RuO<sub>3</sub>(OH)(a) → RuO<sub>3</sub>(a) + OH(a) on the ruthenium (0001) surface / r2SCAN+rVV10//rev-vdW-DF2 (remark: the same calculation in rev-vdW-DF2 missed its lab check) / activation barrier from the adsorbed reactant 0.18 eV
the reaction MoOF2* → MoF2* + O* on Mo(321) / rev-vdW-DF2 (remark: this method missed its lab check) / activation barrier from the adsorbed reactant 0.53 eV